Simulation summary

Crystal & System & Functional & Shortest bond from adsorbate Zn to surface Ag [Å] \\
\hline
ZnEt2/Ag(111) adsorption system with no coadsorbates & coverage 0.87 per nm², intact & rev-vdW-DF2 & 2.79 \\